Calculated properties

Formula & Symmetry & Case & Functional & Remark & Result \\
\hline
the gas-phase insertion MoBr4 + SiH2 → Mo(SiH2Br)Br3 & - & - & ωB97X-D3(BJ) & - & distance in the product between the formerly bonded Mo and Br atoms 3.75 angstrom; Mayer bond order between the formerly bonded Mo and Br atoms in the product 0.06; length of the newly formed Mo–Si bond in the product 2.44 angstrom; MBO(Mo–Si) for the new bond in the product 1.03; length of the newly formed Si–Br bond in the product 2.22 angstrom; MBO(Si–Br) for the new bond in the product 1.10 \\
OH-terminated m-ZrO$_2$($\bar{1}$11) (4.5 bridging OH nm⁻²) & - & N atom (in C6H18N3Ti; bonded to 2 C and Ti) of the adsorbed product of the step O-H* + Ti(NMe2)4 → O-Ti(NMe2)3* + HNMe2, adsorbed at an areal density of 0.75/nm² & HSE06 ΔSCF on r2SCAN+rVV10 geometries & its lab check passed, but had no case like this; the product may have lower forms & N 1s BE (vs. E$_{vac}$ of the adsorbate-free surface, one-point calibration to experiment) 402.26 eV \\
β-Ga$_2$O$_3$ & C2/m, no. 12 & gallium-site mercury, charge +1, spin 1, on the Ga site with 6 O at a mean 2.00 Å, about Cs symmetry, nucleus: Hg with 6 O at 2.09 to 2.20 Å, part of the defect and with the most spin & r2SCAN on HSE06 geometries & the isotropic part lacks core polarization & ¹⁹⁹Hg isotropic hyperfine coupling constant A$_{iso}$ -1218 MHz; anisotropic ¹⁹⁹Hg hyperfine constant b (A∥ = a + 2b) -16.6 MHz \\
α-cristobalite SiO$_2$(101) surface with 4.9 single silanols/nm² & - & etch step (*O)SiF3 + HCOOH(g) → *OH + SiF3(OCHO)(g) (HCOOH breaking the last Si-O back bond; once the site has reacted with 2 HF), cell area 1.63 nm² & r2SCAN+rVV10 & the saddle covers only a later part of the step; the saddle may be that of another motion; so low a frequency is only rough & lower bound on the magnitude of the TS imaginary frequency 94 cm-1 \\
interstitial O near the a-Al$_2$O$_3$/a-In$_3$GaZn$_2$O$_8$ interface & - & 2.2 Å into the amorphous Al2O3 from interface 1, bonded to 1 Al + 1 In + 1 O at charge +2, bonded to 2 Al + 1 In at charge -2, Fermi level at the VBM of amorphous In3GaZn2O8, against O2 molecules & r2SCAN & one site in one model; not checked against measurements & formation energy for a defect charge of +1 0.78 eV; formation energy for a defect charge of 0 1.06 eV \\
V$_2$AlC & P6$_3$/mmc, no. 194 & niobium at an interstitial site & optB86b-vdW on r2SCAN geometries & not checked against measurements; it pushes an atom of V off its site & E$_{sol}$(Nb) vs. bulk Nb 4.06 eV \\
C & Fd-3m & O on C's site next to Sn on C's site, charge +2, atom: Sn with 6 C at 1.87 to 2.57 Å and 1 O at 1.93 Å, part of the defect & PBEsol ΔSCF on r2SCAN geometries & such values missed their lab check, which had only other elements; one k-point can split like atoms by about 0.3 eV & ΔE$_B$(Sn 3d) relative to Sn_C (q = 0) 2.71 eV \\
clean ($\bar{1}$11) surface of HfO$_2$ in the monoclinic phase & - & band of the skeletal bend at Si bonded to two C, N and O (mixed with the skeletal bend at Hf bonded to N and six O; the lower in wavenumber of 2 such; one mode per cell) at the reacting site after the step SiMe2(NMe2)2 → SiMe2(NMe2)* + NMe2*, 1.3 nm² surface cell & PBEsol & not checked against measurements; the product may have lower forms; less sure, as it couples to atoms that were held; rough, from few k-points & sum of the two in-plane components of the infrared intensity per cell 59 km/mol \\
Ir(cyclo[CH$_2$CHCHCHCHCH])(EtCp)* on Ir(100) & - & - & optB88-vdW//rev-vdW-DF2 & the same calculation in rev-vdW-DF2 missed its lab check; an adsorbate's ring lies on the surface, and has nearly left its metal & reaction energy of formation from solid iridium, gaseous CH$_4$ and gaseous H$_2$ 9.38 eV \\
wz-Al$_{0.75}$Sc$_{0.25}$N alloyed with P at an anion fraction of 4.17% & - & cell relaxed to zero stress, single Al$_{36}$Sc$_{12}$P$_2$N$_{46}$ SQS, all units switched together via the layered hexagonal phase & PBEsol & not checked against measurements & activation barrier for ferroelectric switching 148.3 meV per formula unit; ΔE between final and initial polarization states, E$_{final}$ − E$_{initial}$, with dopants kept on their original sites 33.6 meV per formula unit; ½ΔP on switching, c-axis component 110.8 μC cm⁻² \\
layered hexagonal (held flat) GaN with In on 16.7% of the cation sites & - & clamped to the wurtzite phase's (0001) plane at +1% biaxial strain, one quasi-random Ga40In8N48 cell & r2SCAN & the same calculation in HSE06 missed its lab check & computed energy gap (counting any defect levels) 1.8 eV \\
Co/Si-terminated CoSi$_2$(110) with adsorbed cyclo-CCCHCHCH & - & - & RPBE//rev-vdW-DF2 & the same calculation in rev-vdW-DF2 missed its lab check; the surface itself rearranges & formation energy relative to CH$_4$(g) and H$_2$(g) 6.99 eV \\